When the reaction SiH2(NEt2)2 → C8H21N2Si* + H* (by C-H scission; SiH2(NEt2)2 = bis(diethylamino)silane) at a full inhibitor layer of butanethiol (bound by BuSH → C4H9S* + ½ H2; 5.7 per nm²) on bare Ru(0001) (1.57 nm² cell) is calculated with rev-vdW-DF2//r²SCAN+rVV10 (remark: not checked against measurements; a higher saddle may lie on the way; an unconfirmed saddle; the inhibitors move aside, over an unknown barrier), the transition-state energy (relative to the separated reactants) is 2.69 eV, the activation barrier (from the adsorbed state) is 3.22 eV and the shift of the transition-state energy by the inhibitor (inhibited less uninhibited surface, each at its best site) is 5.73 eV.

We ran optB88-vdW//r²SCAN+rVV10 on the reaction C4H10O3P* + H2O → BuPO3H2 + OH* at a full inhibitor layer of butylphosphonic acid (bound by BuPO3H2 + OH* → PC4H10O3* + H2O; 3.4 per nm²) on amorphous MoO3, OH coverage 4.1 nm⁻² (native MoOx model) (1.46 nm² cell) (remark: r2SCAN+rVV10 missed its lab check on layers' densities and losses; one patch of a glass that a learned potential made) and found that its reaction energy (from the separated reactants to the separated products) is 1.27 eV.

When pentakis(dimethylamido)tantalum adsorbed on a full inhibitor layer of bis(dimethylamino)dimethylsilane (bound by SiMe2(NMe2)2 → SiC4H12N* + C2H6N*; 1.3 per nm²), less one molecule per cell, on bare cubic TaN(100), distorted (1.54 nm² cell) is calculated with transition-state theory on optB88-vdW//r²SCAN+rVV10 (remark: not checked against measurements; its electronic state is in doubt; the ideal slab's distortion is peculiar to this cell; with estimated vibrations), the Arrhenius activation energy of molecular desorption (250 °C) is 1.81 eV, the log10 of the rate constant of molecular desorption in s⁻¹ (150 °C) is 1.0, the log10 of the rate constant of molecular desorption in s⁻¹ (250 °C) is 5.1 and the log10 of the rate constant of molecular desorption in s⁻¹ (350 °C) is 7.9.

When the reaction O-H* + HfCpCl3 → O-Hf(C5H5)Cl2* + HCl (HfCpCl3 = trichloro(cyclopentadienyl)hafnium) at a full inhibitor layer of butanethiol (bound by BuSH + OH* → C4H9S* + H2O; 3.3 per nm²) on a-HfO2 (6.7 OH/nm²) (1.19 nm² cell, gas at 10 Pa) is calculated with transition-state theory on optB88-vdW//r²SCAN+rVV10 (remark: not checked against measurements; from a constrained structure, not a true saddle; one patch of a glass that a learned potential made; with estimated vibrations), the log10 of the net rate per site in s⁻¹, ignoring competing reactions (150 °C) is -0.5, the log10 of the net rate per site in s⁻¹, ignoring competing reactions (250 °C) is 1.2 and the log10 of the net rate per site in s⁻¹, ignoring competing reactions (350 °C) is 0.6.

We ran transition-state theory on rev-vdW-DF2//r²SCAN+rVV10 on the reaction HfCp(NMe2)3 → C11H22HfN3* + H* (by C-H scission; HfCp(NMe2)3 = (cyclopentadienyl)tris(dimethylamido)hafnium) on clean Cu(100) (1.01 nm² cell, gas at 10 Pa) (remark: this method missed its lab check on sticking probabilities; assumes that the H is carried off; crowded by its periodic images; the adsorbed molecule has a nearly broken bond) and found that its log10 of the net rate per site in s⁻¹, ignoring competing reactions (150 °C) is -4.0, its log10 of the net rate per site in s⁻¹, ignoring competing reactions (250 °C) is -4.2, its log10 of the net rate per site in s⁻¹, ignoring competing reactions (350 °C) is -4.3 and its log10 of the net rate per site in s⁻¹, ignoring competing reactions (450 °C) is -4.4.

When the reaction Mo(MeCp)(CO)2(NO) → O* + C8H7MoNO2* (Mo(MeCp)(CO)2(NO) = dicarbonyl(methylcyclopentadienyl)(nitrosyl)molybdenum) at a full inhibitor layer of butanethiol (bound by BuSH → C4H9S* + ½ H2; 6.1 per nm²), less one molecule per cell, on clean W(110) (1.48 nm² cell, gas at 10 Pa) is calculated with transition-state theory on r²SCAN+rVV10 (remark: not checked against measurements; from a constrained structure, not a true saddle; the inhibitors move aside, over an unknown barrier; the reference layer relaxed to a lower form; the top may be a constrained point on the way into the layer; with estimated vibrations), the log10 of the prefactor of the reaction from the adsorbed state in s⁻¹ (250 °C) is 12.1 and the log10 of the rate constant of the reaction from the adsorbed state in s⁻¹ (250 °C) is -4.5.

When MoO2Cl2 adsorbed on Si0.5Ge0.5(100) surface with each dimer's Si bearing OH and its Ge bearing H, on alternate sides of the dimer row (1.22 nm² cell) is calculated with r²SCAN+rVV10 (remark: not checked against measurements; a lower, reacted state exists; one random arrangement of the alloy), the molecular adsorption energy (negative if bound) is -0.92 eV.

When the reaction C8H11O2Si* + H2O → C8H12O3Si + H* at a full inhibitor layer of trimethoxy(phenyl)silane (bound by SiPh(OMe)3 + H* → SiC8H11O2* + CH4O; 2.1 per nm²) on a-SiO2 (4.1 OH/nm²) (1.45 nm² cell) is calculated with rev-vdW-DF2//r²SCAN+rVV10 (remark: r2SCAN+rVV10 missed its lab check on layers' densities and losses; a higher saddle may lie on the way; one patch of a glass that a learned potential made; the slab has a lower form), the activation barrier (from the adsorbed state) is 1.60 eV and the transition-state energy (relative to the separated reactants) is 0.92 eV.

We ran transition-state theory on r²SCAN+rVV10 on H2O adsorbed on a full inhibitor layer of trimethoxy(propyl)silane (bound by Si(nPr)(OMe)3 → SiC6H15O3* + ½ H2; 1.8 per nm²) on clean Pt(111) (1.67 nm² cell, gas at 10 Pa) (remark: this method missed its lab check on layers' densities and losses) and found that its log10 of the equilibrium fractional coverage by the intact molecule, ignoring reactions (250 °C) is -6.0.

We ran transition-state theory on optB88-vdW//r²SCAN+rVV10 on the reaction [C4H11Si]* + Ru(tmm)(CO)3 → [C4H11Si]Ru(tmm)(CO)2* + CO (Ru(tmm)(CO)3 = tricarbonyl(trimethylenemethane)ruthenium) at a full inhibitor layer of butylsilane (bound by SiH3(nBu) → SiC4H11* + ½ H2; 5.6 per nm²), less one molecule per cell, on clean TiN (100) facet (1.78 nm² cell, gas at 10 Pa) (remark: not checked against measurements; from a constrained structure, not a true saddle; with estimated vibrations) and found that its log10 of the rate constant of the reaction from the adsorbed state in s⁻¹ (250 °C) is -33.8.

We ran transition-state theory on rev-vdW-DF2//r²SCAN+rVV10 on the reaction [C4H9O3P]H* + MoO2Cl2 → [C4H9O3P]MoOCl2(OH)* at a full inhibitor layer of butylphosphonic acid (bound by BuPO3H2 → PC4H10O3* + ½ H2; 5.4 per nm²) on clean Co(0001) (1.47 nm² cell, gas at 10 Pa) (remark: not checked against measurements; a higher saddle may lie on the way; an unconfirmed saddle; the product can fall back, so it assumes a further step that takes 1 s; with estimated vibrations) and found that its log10 of the net rate per site in s⁻¹, ignoring competing reactions (250 °C) is -37.3, its log10 of the net rate per site in s⁻¹, ignoring competing reactions (400 °C) is -32.0 and its log10 of the net rate per site in s⁻¹, ignoring competing reactions (550 °C) is -28.5.

We ran rev-vdW-DF2//r²SCAN+rVV10 on H2O adsorbed on a full inhibitor layer of 3-hexyne (bound by hexyne + H* → C6H11*; 2.8 per nm²) on wurtzite CoO(0001) with 5.7 bridging OH per nm² (a model of cobalt's native oxide) (1.40 nm² cell) (remark: r2SCAN+rVV10 missed its lab check on layers' densities and losses; includes a rearrangement of the surface; this method nearly closes the oxide's gap) and found that its molecular adsorption energy (negative if bound) is -0.72 eV.

We ran r²SCAN+rVV10 on the reaction MoO2Cl2 → MoOCl2* + O* at a full inhibitor layer of aniline (bound by aniline → C6H6N* + ½ H2; 3.0 per nm²) on clean Rh(111) (0.99 nm² cell) (remark: not checked against measurements; r2SCAN+rVV10's magnetism here may be an artefact) and found that its reaction energy (from the separated reactants to the adsorbed products) is -0.33 eV.

We ran ωB97M-V//r²SCAN+rVV10 on tetrakis(dimethylamido)hafnium adsorbed on a full inhibitor layer of octylphosphonic acid (bound by OctPO3H2 + NH2* → PC8H18O3* + NH3; 4.3 per nm²), less one molecule per cell, on amorphous Si3N4 with 4.3 NH2 and 4.3 NH per nm² (1.16 nm² cell) (remark: not checked against measurements; one patch of a glass that a learned potential made; the reference layer relaxed to a lower form; the slab has a lower form) and found that its molecular adsorption energy (negative if bound) is -0.76 eV.

When the reaction Ru(EtCp)* + H2 → RuH* + EtCpH on amorphous WO3 with 4.1 OH per nm² (a model of tungsten's native oxide), carrying the product of O-H* + Ru(EtCp)(NC4H4) → O-Ru(EtCp)* + pyrrole (1.46 nm² cell, gas at 10 Pa) is calculated with transition-state theory on optB88-vdW//r²SCAN+rVV10 (remark: not checked against measurements; a lower path may exist; includes a rearrangement of the surface; one patch of a glass that a learned potential made; the reference surface relaxed to a lower form; with estimated vibrations), the Arrhenius activation energy of the reaction from the adsorbed state (250 °C) is 1.34 eV, the log10 of the rate constant of the reaction from the adsorbed state in s⁻¹ (250 °C) is 0.1 and the log10 of the forward rate per site in s⁻¹, ignoring the reverse reaction (250 °C) is -7.1.

We ran transition-state theory on optB88-vdW//r²SCAN+rVV10 on the reaction Si-H* + MoO2Cl2 → Si-Cl* + MoHO2Cl on (110)-oriented silicon terminated with one hydrogen per topmost surface atom (1.25 nm² cell, gas at 10 Pa) (remark: r2SCAN+rVV10 missed its lab check on sticking probabilities) and found that its log10 of the net rate per site in s⁻¹, ignoring competing reactions (150 °C) is -11.4.